First-principles data

(112) Si2BP surface in I-42d, terminated by Si over Si and BP and, on the other side, terminated by BP over Si
functional: DFT-r2SCAN
mean E_surf: 1.66 J/m2
E_CBM − ESS (lowest unoccupied surface state): 0.29 eV
azimuthally averaged mean surface stress (tensile > 0): 0.6 N/m

(001) Ga3Zn4MgLa2 surface in P-4m2, terminated by La over Ga and, on the other side, terminated by Zn over MgGa
functional: DFT-r2SCAN
mean E_surf: 1.24 J/m2
azimuthally averaged mean surface stress (tensile > 0): -0.1 N/m

(20-1) Nb5TiC5 surface in C2/m, terminated by TiNb2C3 over Nb3C2 and, on the other side, terminated by Nb3C2 over TiNb2C3
functional: DFT-r2SCAN
mean E_surf: 1.93 J/m2
azimuthally averaged mean surface stress (tensile > 0): 3.5 N/m

(111) NiSc2 surface in Fd-3m, terminated by 3 Sc over Ni and, on the other side, terminated by Ni over 3 Sc
functional: DFT-r2SCAN
mean E_surf: 1.43 J/m2
azimuthally averaged mean surface stress (tensile > 0): 1.5 N/m

Ba6ZnAl in I4/mmm, (103) surface, ending in Zn over 3 Ba and, on the other side, ending in 3 Ba over Al
functional: DFT-r2SCAN
mean E_surf: 0.38 J/m2
azimuthally averaged mean surface stress (tensile > 0): 0.4 N/m

(100) double perovskite ReMgBa2O6 surface, terminated by O over 2 Ba and, on the other side, terminated by MgReO4 over O
functional: DFT-r2SCAN
mean E_surf: 1.23 J/m2
azimuthally averaged mean surface stress (tensile > 0): 1.7 N/m

Ca2Zn3Ga in Cm, (001) surface, ending in Ca over Zn and, on the other side, ending in CaZn over Ga
functional: DFT-r2SCAN
mean E_surf: 0.72 J/m2
azimuthally averaged mean surface stress (tensile > 0): 0.5 N/m

YNiSn in P-62m, (0001) surface, ending in Y3Ni over Ni2Sn3 and, on the other side, ending in Ni2Sn3 over Y3Ni
functional: DFT-r2SCAN
mean E_surf: 1.55 J/m2
azimuthally averaged mean surface stress (tensile > 0): 0.4 N/m

(0001) AlSc3N2 surface in P63/mmc, terminated by Al over Sc and, on the other side, terminated by Sc over N
functional: DFT-r2SCAN
mean E_surf: 1.84 J/m2
azimuthally averaged mean surface stress (tensile > 0): 1.9 N/m

(210) Ga3InSb4 surface in P-43m, terminated by a half layer of Sb over InGa and, on the other side, terminated by a half layer of Sb over Sb and 2 Ga
functional: r2SCAN+rVV10
mean E_surf: 0.80 J/m2
azimuthally averaged mean surface stress (tensile > 0): 1.3 N/m

Mo6Fe7 in R-3m, (0001) surface, ending in Mo over Fe and, on the other side, ending in 3 Fe over Mo
functional: DFT-r2SCAN
mean E_surf: 2.87 J/m2
azimuthally averaged mean surface stress (tensile > 0): 1.4 N/m

Na2NiCrF7 in Imma, (110) surface, ending in half a plane of F over F and 2 F
functional: r2SCAN+U
mean E_surf: 0.71 J/m2
position of filled surface states above the valence band edge: 0.87 eV
E_CBM − ESS (lowest unoccupied surface state): 1.35 eV
azimuthally averaged mean surface stress (tensile > 0): 0.9 N/m

(110) Al4ScY surface in F-43m, terminated by 2 Al over YScAl2 and, on the other side, terminated by YScAl2 over 2 Al
functional: DFT-r2SCAN
mean E_surf: 1.52 J/m2
azimuthally averaged mean surface stress (tensile > 0): 1.1 N/m

(010) Al3Zr2 surface in Fdd2, terminated by Al over Zr and, on the other side, terminated by Zr over Al
functional: DFT-r2SCAN
mean E_surf: 2.10 J/m2
azimuthally averaged mean surface stress (tensile > 0): 1.5 N/m

(100) Co3Hf2Si4 surface in Pbcn, terminated by Co over Si and, on the other side, terminated by Si over Hf
functional: DFT-r2SCAN
mean E_surf: 2.45 J/m2
azimuthally averaged mean surface stress (tensile > 0): 1.7 N/m

Ni3PdSi4 in Pmm2, (001) surface, ending in 2 Ni over 2 Si and, on the other side, ending in NiPd over 2 Si
functional: DFT-r2SCAN
mean E_surf: 1.40 J/m2
azimuthally averaged mean surface stress (tensile > 0): 1.2 N/m

(110) C15 Laves phase Pd2Ba surface in Fd-3m, terminated by Pd over BaPd and, on the other side, terminated by BaPd over Pd
functional: DFT-r2SCAN
mean E_surf: 1.05 J/m2
azimuthally averaged mean surface stress (tensile > 0): 0.6 N/m

Ca2CoRhSn4 in Amm2, (100) surface, ending in half a plane of Sn over Sn and CaCo and, on the other side, ending in half a plane of Sn over CaRh
functional: DFT-r2SCAN
mean E_surf: 0.98 J/m2
azimuthally averaged mean surface stress (tensile > 0): 0.6 N/m

Cu2Cr3GeS8 in R-3m, (0001) surface, ending in Ge over Cu and, on the other side, ending in Cu over 3 S
functional: DFT-r2SCAN
mean E_surf: 0.66 J/m2
azimuthally averaged mean surface stress (tensile > 0): 0.0 N/m

HgSbAs in R3m, (10-17) surface, ending in As over Sb and, on the other side, ending in Hg over Sb
functional: r2SCAN+rVV10
mean E_surf: 0.41 J/m2
azimuthally averaged mean surface stress (tensile > 0): 0.3 N/m

TiO(SO4) in C2/c, (021) surface, ending in half a plane of O over S, 2 O (out of O2S), half a plane of O, O, Ti (out of TiO) and TiO2 and, on the other side, ending in O (out of TiO) over half a plane of O, S (out of O2S), 2 O, O, Ti, O, half a plane of O and S
functional: DFT-r2SCAN
mean E_surf: 0.69 J/m2
position of filled surface states above the valence band edge: 1.31 eV
azimuthally averaged mean surface stress (tensile > 0): 0.8 N/m

(110) In3Hf2Mg surface in Cmmm, terminated by In over Hf and, on the other side, terminated by In over In and Hf
functional: DFT-r2SCAN
mean E_surf: 1.44 J/m2
azimuthally averaged mean surface stress (tensile > 0): 1.4 N/m

(100) spinel Ga2MgO4 surface in Fd-3m, terminated by a half layer of Mg over 2 O
functional: DFT-r2SCAN
mean E_surf: 1.28 J/m2
position of filled surface states above the valence band edge: 0.35 eV
E_CBM − ESS (lowest unoccupied surface state): 0.29 eV
azimuthally averaged mean surface stress (tensile > 0): 2.0 N/m

CoIn3 in P42/mnm, (100) surface, ending in 2 In over CoIn2 and, on the other side, ending in CoIn2 over CoIn2
functional: DFT-r2SCAN
mean E_surf: 0.94 J/m2
azimuthally averaged mean surface stress (tensile > 0): 1.9 N/m